Pb2ZnS2Se (Cm) by PET-MAD-S 1.6 (machine-learned potential) → bulk elastic modulus 19 GPa
Cs2HfI6 (Fm-3m) by DFT-PBE → bulk elastic modulus 7 GPa
ScInN<sub>2</sub> (P4/mmm) by PET-OMAD-S (machine-learned potential) → bulk elastic modulus 182 GPa
zincblende SiGe (F-43m) by LAK → bulk elastic modulus 81 GPa
RuNi<sub>3</sub>Si<sub>8</sub> (Cmmm) by SevenNet-0 (machine-learned potential) → bulk elastic modulus 138 GPa
HfZr<sub>3</sub>Si<sub>4</sub> (Pm) by MACE-MPA-0 (machine-learned potential) → bulk elastic modulus 149 GPa
ZrTi<sub>4</sub>N<sub>5</sub> (I4/m) by GFN1-xTB (tight binding) → bulk elastic modulus 230 GPa
AuGaTe<sub>2</sub> (R-3m) by PET-OMAD-S (machine-learned potential) → bulk elastic modulus 76 GPa
LaPtIn (P-62m) by DFT-PBE → bulk elastic modulus 86 GPa
Hg<sub>2</sub>Cd<sub>2</sub>S<sub>3</sub>Se (P3m1) by PET-OMAD-S (machine-learned potential) → bulk elastic modulus 56 GPa
In<sub>3</sub>GaSe<sub>3</sub>S (P3m1) by PET-OMat-S+D3(BJ) (machine-learned potential) → bulk elastic modulus 29 GPa
TaNbW<sub>2</sub> (F-43m) by SevenNet-0 (machine-learned potential) → bulk elastic modulus 275 GPa